First-principles data

Calculations on tetragonal AgGa$_{4}$AlTe$_{8}$ [P$\bar{4}$2m, no. 111] with LDA (remark: doubtful: the gap is so narrow that the bands may be inverted) yield an electron effective mass m* of 0.31 m₀.
With HSE06, we obtain for tetragonal SrSiP$_{2}$ [I$\bar{4}$2d, no. 122] an electron effective mass m* of 0.53 m₀.
Calculations on orthorhombic ordered ZnS₀.₂₅Se₀.₂₅Te₀.₅ [No. 38] with r²SCAN+SOC yield an electron effective mass m* of 0.15 m₀.
Calculations on orthorhombic Ga$_{5}$As$_{4}$Sb [Imm2, no. 44] with r²SCAN+D3(BJ)-ATM yield an electron effective mass m* of 0.05 m₀.
With LDA, we obtain for rhombohedral RbYSeTe [R3m, no. 160] an electron effective mass m* of 0.51 m₀.
Calculations on orthorhombic Ca$_{2}$MgSbAs [Cmc2$_{1}$, no. 36] with r2SCAN yield an electron effective mass m* of 0.34 m₀.
With r2SCAN, we obtain for trigonal In$_{5}$AlP$_{4}$As$_{2}$ [P3m1, no. 156] (remark: doubtful) an electron effective mass m* of 0.23 m₀.
Calculations on BaMg2As2O8 [R-3] with r2SCAN yield an electron effective mass m* of 0.45 m₀.
With PBEsol, we obtain for cubic Sr$_{2}$Sn [Fm$\bar{3}$m, no. 225] an electron effective mass m* of 0.49 m₀.
Calculations on orthorhombic Cs$_{2}$Y$_{2}$CaMgSe$_{6}$ [Amm2, no. 38] with PBEsol yield an electron effective mass m* of 0.81 m₀.
With r2SCAN, we obtain for monoclinic Cu$_{2}$InGaO$_{4}$ [P2/m, no. 10] an electron effective mass m* of 0.48 m₀.
Calculations on Mn2GeSe4 [I-42m] with r2SCAN (remark: doubtful: it relaxed to a cell whose proportions differ from the given one's by over 8%) yield an electron effective mass m* of 0.89 m₀.
Calculations on monoclinic GeZr$_{2}$O$_{6}$ [Cm, no. 8] with PBEsol yield an electron effective mass m* of 0.68 m₀.
Calculations on monoclinic SrAsPN$_{4}$ [Cc, no. 9] with r2SCAN yield an electron effective mass m* of 0.64 m₀.
Calculations on tetragonal Cu$_{2}$InAlS$_{4}$ [I$\bar{4}$2m, no. 121] with r2SCAN yield an electron effective mass m* of 0.20 m₀.
With v2-sregTM, we obtain for monoclinic LaAuS$_{2}$ [C2/m, no. 12] an electron effective mass m* of 0.47 m₀.
Calculations on orthorhombic Rb$_{3}$KCu$_{4}$O$_{4}$ [Imm2, no. 44] with HSE12s (remark: doubtful) yield an electron effective mass m* of 1.10 m₀.
Calculations on monoclinic Al$_{4}$SnO$_{8}$ [C2/m, no. 12] with MS0 yield an electron effective mass m* of 0.42 m₀.
With r2SCAN, we obtain for tetragonal Ba$_{2}$MgS$_{2}$Cl$_{2}$ [I4/mmm, no. 139] (remark: doubtful) an electron effective mass m* of 0.96 m₀.
With r2SCAN, we obtain for rhombohedral Cd$_{4}$HgSeTe$_{4}$ [R3m, no. 160] an electron effective mass m* of 0.05 m₀.
Calculations on monoclinic InGaBP$_{3}$ [Cm, no. 8] with r2SCAN (remark: doubtful) yield an electron effective mass m* of 0.36 m₀.
With LMBJ, we obtain for Ba2CaTe3 [P-3m1] an electron effective mass m* of 0.44 m₀.
Calculations on PbSiS2Se2 [C2] with SCAN+rVV10 yield an electron effective mass m* of 0.44 m₀.
Calculations on Cu2CdGeS2Te2 [Fmm2] with HSE06 yield an electron effective mass m* of 0.13 m₀.